HSE06 gives a neutral interstitial H atom in tetragonal Pd3Al in P4/mbm, #127 (32-atom simulation cell, Al-rich chemical potentials) (remark: doubtful: it includes the strain energy of another functional's geometry) an E_form of -0.44 eV.
PBEsol predicts that a neutral In vacancy (site 2 of 2) in MgIn2Po4 in I-4 (35-atom cell, from the pure elements) has an E_form of 1.94 eV.
r2SCAN predicts that a neutral vacancy on the N sublattice (next to 2 Ge and 2 Sn) in orthorhombic Sn2Ge3SiN8 in Imm2, #44 (pure-element reservoirs, 28-atom supercell) has an E_form of 1.94 eV.
r2SCAN predicts that a neutral vacancy on the B sublattice (next to 2 B, 4 Fe and 4 Ni) in monoclinic FeNi3B2 in C2, #5 (pure-element reservoirs, 36-atom supercell) (remark: doubtful: it includes the strain energy of another functional's geometry) has an E_form of 0.92 eV.